{"formula": "Nb1 Pt3", "sg": "Pm-3m", "xc": "optB88-vdW", "bulk modulus K [GPa]": 252}
{"formula": "Fe3 Ta4", "sg": "P6/mmm", "xc": "MACE-MPA-0 (machine-learned potential)", "bulk modulus K [GPa]": 205}
{"formula": "ordered In0.6Ga0.4Sb", "sg": "I-4m2", "xc": "DFT-PBEsol", "bulk modulus K [GPa]": 46}
{"formula": "Sn3SbO4F3", "sg": "R3", "xc": "SevenNet-l3i5 (machine-learned potential)", "bulk modulus K [GPa]": 12}
{"formula": "Ag3 Nb4", "sg": "P6/mmm", "xc": "PET-MAD-S 1.6 (machine-learned potential)", "bulk modulus K [GPa]": 122}
{"formula": "Hg1 I1 In1 Te1", "sg": "P3m1", "xc": "MACE-MPA-0+D3(BJ) (machine-learned potential)", "bulk modulus K [GPa]": 17}
{"formula": "Ge2 Ni1 Pd1 Si2 Zr4", "sg": "Cm", "xc": "PET-OMat-S (machine-learned potential)", "bulk modulus K [GPa]": 144}
{"formula": "half-Heusler HfPtPb", "sg": "F-43m", "xc": "DFT (r2SCAN)", "bulk modulus K [GPa]": 141}
{"formula": "Sc3S4", "sg": "Cmmm", "xc": "DFT (LDA)", "bulk modulus K [GPa]": 88}
{"formula": "Pt7 W1", "sg": "Fm-3m", "xc": "EAM (force field)", "bulk modulus K [GPa]": 243}
{"formula": "K1 N3 O6 Zn1", "sg": "R3", "xc": "DFT-PBEsol", "bulk modulus K [GPa]": 35}
{"formula": "F6 Rb2 Re1", "sg": "P-3m1", "case": "at the lattice parameters of K2ReF6", "xc": "SevenNet-0+D3(BJ) (machine-learned potential)", "bulk modulus K [GPa]": 49}
{"formula": "Li3InSc8Ni4", "sg": "I4/mmm", "xc": "PET-OMat-S (machine-learned potential)", "bulk modulus K [GPa]": 38}
{"formula": "Au1 Nb1", "sg": "P4/mmm", "xc": "DFT-PBEsol", "bulk modulus K [GPa]": 199}
{"formula": "CaCo2Pb2", "sg": "I4/mmm", "xc": "hybrid DFT (HSE06)", "bulk modulus K [GPa]": 74}
{"formula": "CaH2Te2", "sg": "P-3m1", "xc": "DFT (LDA)", "bulk modulus K [GPa]": 17}
{"formula": "TlCuSe", "sg": "P4/nmm", "xc": "r2SCAN+rVV10", "bulk modulus K [GPa]": 36}
{"formula": "Fe4 Pd3 Pt1", "sg": "P4/mmm", "xc": "PET-OMat-S (machine-learned potential)", "bulk modulus K [GPa]": 151}
{"formula": "Ta2TiGe3C6", "sg": "P3m1", "xc": "DFT (r2SCAN)", "bulk modulus K [GPa]": 186}
{"formula": "Al1 As2 Ga4 P3", "sg": "Imm2", "xc": "DFT-PBEsol", "bulk modulus K [GPa]": 79}
{"formula": "Cd4Be3S6Se", "sg": "R3m", "xc": "PET-MAD-S 1.6 (machine-learned potential)", "bulk modulus K [GPa]": 66}
{"formula": "In1 O3 Ti4", "sg": "P63/mmc", "xc": "DFT-PBEsol", "bulk modulus K [GPa]": 184}
{"formula": "cubic perovskite LaCuO3", "xc": "SevenNet-0 (machine-learned potential)", "bulk modulus K [GPa]": 177}
{"formula": "Al4 Pt1 Rh3", "sg": "Pmmm", "xc": "hybrid DFT (HSE06)", "bulk modulus K [GPa]": 213}